Computed values

r²SCAN run on Hf2V3Ag in R-3m (remark: doubtful) finished: electrical resistivity at 300 K = 89.0 micro-ohm cm
GGA-PBEsol run on V3WSi2 in Fmm2, lattice parameters set to Ta3WSi2 values (remark: doubtful) finished: electrical resistivity at 300 K = 116.8 micro-ohm cm
GGA-PBEsol run on TiRuCu4 in F-43m, lattice parameters set to TiAgCu4 values finished: electrical resistivity at 300 K = 116.1 micro-ohm cm
r²SCAN run on CaY3 in P4/mmm finished: electrical resistivity at 300 K = 112.5 micro-ohm cm
r²SCAN run on AlB2-type TaB2 in P6/mmm (remark: doubtful: two programs disagree under PBEsol) finished: electrical resistivity at 300 K = 11.9 micro-ohm cm; vs measured: resistivity 33 μΩ cm (AlB2 type)
GGA-PBEsol run on AgCu3 in Cmmm finished: electrical resistivity at 300 K = 2.2 micro-ohm cm
GGA-PBEsol run on MgPd2Ag in Fm-3m finished: electrical resistivity at 300 K = 3.8 micro-ohm cm
r²SCAN run on V7Ru in Im-3m finished: electrical resistivity at 300 K = 35.5 micro-ohm cm
GGA-PBEsol run on TaHfV2N4 in Pmm2, lattice parameters set to TaNbV2N4 values finished: electrical resistivity at 300 K = 32.3 micro-ohm cm
r²SCAN run on Ti3Mo5 in Cmmm finished: electrical resistivity at 300 K = 26.4 micro-ohm cm
GGA-PBEsol run on AgCu2Ti in I-4m2 finished: electrical resistivity at 300 K = 33.5 micro-ohm cm
GGA-PBEsol run on CaZrPt2 in P4/mmm finished: electrical resistivity at 300 K = 18.8 micro-ohm cm